First-principles data

CsFeLiS2 in Cmme was studied in PBEsol+DMFT, where its largest long-lived d-shell local moment in the paramagnetic state equals 3.754 Bohr magnetons and its highest instantaneous on-site magnetic moment of the d electrons equals 3.790 Bohr magnetons.
Within PBEsol+DMFT, the (101) surface of NbRh in P4/mmm (6.8 Å film) is found to have a largest long-lived d-shell local moment in the paramagnetic state of 0.209 Bohr magnetons, a highest instantaneous on-site magnetic moment of the d electrons of 1.783 Bohr magnetons and a quasiparticle mass enhancement 1/Z of 1.165.